Computed values

crystal; space group; system; method; remark; result
rutile stannic oxide; -; N on the O site, q = -1; r2SCAN meta-GGA; -; "on-site force constant of N along the softest direction 3.4 eV/Å²; middle eigenvalue of the on-site force-constant matrix of N 24.1 eV/Å²; maximum principal value of the onsite force-constant tensor Φii of the nitrogen atom 35.9 eV/Å²"
zinc-blende GaAs; F-43m; interstitial N, charge -1; r2SCAN meta-GGA; rough, as an atom is too loosely held to be harmonic; "on-site force constant of N along the softest direction 0.9 eV/Å²; middle eigenvalue of the on-site force-constant matrix of N 18.9 eV/Å²; maximum principal value of the onsite force-constant tensor Φii of the nitrogen atom 31.6 eV/Å²"
wurtzite zinc(II) oxide; -; N on the O site, q = -1; r2SCAN meta-GGA; -; "on-site force constant of N along the softest direction 18.2 eV/Å²; middle eigenvalue of the on-site force-constant matrix of N 19.2 eV/Å²; maximum principal value of the onsite force-constant tensor Φii of the nitrogen atom 19.2 eV/Å²"
zinc-blende GeSi; F-43m; interstitial N, ordered model, charge -1; r2SCAN meta-GGA; -; "on-site force constant of N along the softest direction 2.4 eV/Å²; middle eigenvalue of the on-site force-constant matrix of N 12.6 eV/Å²; maximum principal value of the onsite force-constant tensor Φii of the nitrogen atom 38.8 eV/Å²"
3C-gallium(III) phosphide; -; N on the P site, zero net charge; HSE06 hybrid DFT; -; direction-independent on-site spring constant k of nitrogen 12.9 eV/Å²
c-boron nitride; -; -; DFT (PBEsol); -; direction-independent on-site spring constant k of nitrogen 37.6 eV/Å²
rutile germania; P4_2/mnm; N on the O site, charge-neutral, 1 unpaired spin; DFT (PBEsol); -; "on-site force constant of N along the softest direction 7.8 eV/Å²; middle eigenvalue of the on-site force-constant matrix of N 21.0 eV/Å²; maximum principal value of the onsite force-constant tensor Φii of the nitrogen atom 30.9 eV/Å²"
C; Fd-3m; interstitial N, charge -1; DFT (PBEsol); from a small supercell, whose images affect the defect strongly; "on-site force constant of N along the softest direction 11.1 eV/Å²; middle eigenvalue of the on-site force-constant matrix of N 72.9 eV/Å²; maximum principal value of the onsite force-constant tensor Φii of the nitrogen atom 97.6 eV/Å²"